[rev-vdW-DF2 on r²SCAN+rVV10 geometries] one In atom on free-standing monolayer 1H-MoTe2 with two Te vacancies, one in each face and as close as they can be (remark: not checked against measurements; the top is a crossing of two electronic states; assumes that the spin changes freely; leaving the opening costs more; at its deepest site the atom has taken the place of one Mo, which it pushed off): trans-sheet penetration energy barrier measured from the deepest adsorption or binding site = 1.13 eV
[HSE06+rVV10 on r²SCAN+rVV10 geometries] one Ga atom on free-standing monolayer 1H-WSe2 with a vacancy of one W and three of its Se neighbours (cut from the upper face) (remark: not checked against measurements; leaving the opening costs more): trans-sheet penetration energy barrier measured from the deepest adsorption or binding site = 0.94 eV
[r²SCAN+rVV10] one Sc atom on suspended single-layer 1T-PtS2 with a closest-spaced pair of V_S, one per face (remark: not checked against measurements; the empty opening is metastable; leaving the opening costs more; a lower state that displaces an atom of the sheet isn't counted): trans-sheet penetration energy barrier measured from the deepest adsorption or binding site = 0.47 eV
[RPBE on r²SCAN+rVV10 geometries] one Pd atom on suspended single-layer 1T-ZrS2 with a closest-spaced pair of V_S, one per face (remark: not checked against measurements; the empty opening is metastable): trans-sheet penetration energy barrier measured from the deepest adsorption or binding site = 1.11 eV